Calculated properties

A15 Ta3Au, +0.5% uniaxial strain parallel to [001] by r²SCAN => mass density 17.32 g/cc, average nearest-neighbor distance ⟨dNN⟩ 2.682 Å, minimum first-shell distance around Au 2.910 Å, largest Au–ligand distance in the first coordination shell 2.923 Å, mean transverse strain ε_trans -0.110 %